First-principles data

Co(0001) (clean surface), surface Co atom (bonded to 9 Co, and to Co of the adsorbate; 0.1 Å below the adsorbate-free surface's top heavy atom; one of 2 alike) beside intact adsorbed CoCp2, coverage 1.19 per nm²; RPBE ΔSCF on r2SCAN+rVV10 geometries (remark: its lab check passed, but had no case like this; partly dissociated, with a bond stretched by over 18%; at best metastable, as a reacted form is lower; about the mean of a spin-split line); core-level Co 2p3/2 binding-energy shift (relative to the substrate's own line) 0.03 eV